compound; space group; system; theory; remark; result; observed
trigonal Te; P3121; -; DFT-PBE; doubtful: the gap is so narrow that the bands may be inverted; hole mass (harmonic mean over directions) 0.107 m_e; hole mass 0.19 m_e
Pd3Te (palladium telluride); No. 225; -; DFT-PBE; -; "density of states within about 0.2 eV of the Fermi level 0.434 states/eV per atom; mean Fermi velocity 6.840 10⁵ m/s"; -
TiSiC2; P3m1; -; PW91; doubtful; hole mass (harmonic mean over directions) 0.703 m_e; -
ordered Hg0.5Zn0.5S0.5Te0.5; No. 160; -; MS2; doubtful: it includes the strain energy of another functional's geometry; formation energy -0.25 eV per atom; -
ordered PtS0.75Se0.75Te0.5; No. 6; -; vdW-DF-C09; -; volume 20.5 Å³ per atom; -
BaCaMg4P4; P2/m; +2% biaxial strain in the (100) plane; DFT-PBEsol; -; "hole mass (harmonic mean over directions) 0.324 m_e; energy relative to the unstrained cell 6.829 meV/atom; mean in-plane stress, positive in tension 2.345 GPa"; -
ZrW3TiC5 (zirconium tungsten titanium carbide); No. 160; -1.2% biaxial strain in the (0001) plane; SevenNet-0 (machine-learned potential); -; volume 10.9 Å³ per atom; -
rutile HfO2; No. 136; -; PET-OMat-S (machine-learned potential); -; "elastic constant C44 103.5 GPa; Poisson's ratio (Hill average) 0.299"; HfO2 (phase not stated): Poisson's ratio 0.25 (bulk value)